{"compound": "RP-type layered perovskite Ca4Hf3O10", "system": "(001)-oriented film under +2% biaxial strain, space group P21/c", "method": "PBEsol", "remark": "not checked against measurements; the Ruddlesden-Popper cell can't hold tilts that may lower it", "strain energy relative to the stress-free cell [meV per formula unit]": 203.9, "mean in-plane stress (positive if tensile) [GPa]": 5.7}
{"compound": "InAl3P4", "space_group": "P-43m", "system": "Sc(In) defect, ordered phase of the alloy", "method": "r2SCAN with HSE06 band edges", "only stable charge [e]": 0.00}
{"compound": "single H2 molecule on an intact free-standing monolayer of trigonal-prismatic (1H) MoS2", "method": "rev-vdW-DF2 on r2SCAN+rVV10 geometries", "remark": "r2SCAN+rVV10 missed its lab check on the few such cases measured; one such state, which may not be the lowest", "energy relative to the free gas (dissociated and chemisorbed) [eV]": 2.85}
{"compound": "a single Mg adatom on bare InAs(110)", "method": "r2SCAN+rVV10", "remark": "the adatom is metastable, as it's lower once it enters or rearranges the surface", "distance to the nearest As atom (at its lowest site) [Å]": 2.75, "height above the clean surface's outermost atom (at its lowest site) [Å]": 0.55, "Bader charge (at its lowest site) [e]": 1.39, "magnitude of its Hirshfeld spin moment (at its lowest site) [μB]": 0.00}
{"compound": "monoclinic zirconium(IV) oxide", "system": "Ga(Zr)-C(O), charge +2, spin 1/2, on the O site with 3 Zr at a mean 2.09 Å, about C1 symmetry, nucleus: Ga with 1 C at 1.90 Å and 4 O at 1.93 to 2.04 Å, part of the defect, 1.9 Å from the atom with the most spin", "method": "r2SCAN on HSE06 geometries", "quadrupole coupling eQVzz/h of ⁶⁹Ga [MHz]": -27.8, "net spin on the atom (in its Voronoi cell) [electrons]": 0.031}
{"compound": "HfZrO4", "space_group": "Pc", "system": "F on O's site next to La on Hf's site, polar orthorhombic phase, Hf and Zr in alternate (001) planes, charge -1, spin 1/2, on the O site with 1 Hf and 2 Zr at a mean 2.11 Å, about C1 symmetry, nucleus: O with 2 Zr at 2.06 to 2.23 Å, 1 Hf at 2.15 Å and 1 La at 2.82 Å, 2.23 Å from the atom with the most spin", "method": "r2SCAN on HSE06 geometries", "quadrupole coupling eQVzz/h of ¹⁷O [MHz]": 1.10, "net spin on the atom (in its Voronoi cell) [electrons]": 0.058}
{"compound": "a-InGaZnO (In:Ga:Zn = 2:1:1)", "system": "O atom (bonded to 4 In; 2.92 Å from the defect) at an O vacancy (charge +2; the missing O was bonded to 3 In and 1 Ga; nearest metals In at 2.2 Å, In at 2.3 Å, Ga at 2.4 Å, In at 2.5 Å and In at 3.3 Å)", "method": "LAK on r2SCAN geometries", "remark": "such values missed their lab check; a learned potential made the glass", "quadrupole coupling C_Q of ¹⁷O [MHz]": 2.72}
{"compound": "pristine (110) facet of GaP", "system": "reaction Zn (adatom) + Ga (top layer) → Zn (top layer) + Ga (adatom) (incorporation of an adatom), in-plane supercell area of 1.25 nm²", "method": "r2SCAN+rVV10", "remark": "charges from the smooth valence density", "Bader charge of the Zn atom (as an adatom) [e]": 0.29, "Bader charge of the Zn atom (in the top layer) [e]": 0.62}